Calculated properties

PET-OMAD-S (machine-learned potential) run on La₂PtAlSn₂ (Imm2) finished: atomic volume = 26 Å³/atom
SCAN run on Tl₂N₂O₃S₃ (Pm) (remark: doubtful: it includes the strain energy of another functional's geometry) finished: formation energy = -0.1 eV/atom